First-principles data

PtCoNi2Si8 in Cm; DFT-PBE; ⟨dNN⟩ (Pt site, 8-fold coordination) 2.486 angstrom